* wurtzite aluminum nitride, vacancy-Si pair (Va_Al–Si_Al), charge +1, spin 3/2, about C1 symmetry, nucleus: Al with 4 N at 1.87 to 1.89 Å, 1.87 Å from the atom with the most spin: hybrid DFT (HSE06) (remark: the ground state is unsure; the isotropic part lacks core polarization) ²⁷Al isotropic hyperfine coupling constant -9.68 MHz, ²⁷Al dipolar hyperfine coupling b (A∥ = a_iso + 2b) 0.39 MHz
* θ-aluminum oxide, H-vacancy pair (H_i–Va_Al), charge +1, spin 3/2, on the Al site with 4 O at a mean 1.77 Å, about Cs symmetry, nucleus: Al with 4 O at 1.75 to 1.80 Å, 3.38 Å from the atom with the most spin, mean of 2 alike: DD-PBE0 on HSE06 geometries (remark: the isotropic part lacks core polarization) ²⁷Al isotropic hyperfine coupling constant -5.08 MHz, ²⁷Al dipolar hyperfine coupling b (A∥ = a_iso + 2b) 0.26 MHz